We ran PBEsol on In$_2$N$_4$P$_2$Sc$_3$Y in C2/m, #12 (remark: doubtful: the cell and its end members may not have kept one structure) and found that its enthalpy of mixing ΔH$_{mix}$ from the C2/m end members YSc$_3$In$_2$N$_6$ and YSc$_3$In$_2$P$_6$ is 191.7 meV per atom.